We ran r2SCAN+rVV10 on CsPtGa2 [P-3m1] and found that its heat of formation is -0.44 eV atom⁻¹. We ran r2SCAN+D4 on a TaSe3(10-2) slab [P2_1/m] (remark: perhaps lowered by a distortion) and found that its E_surf is 0.25 J/m^2.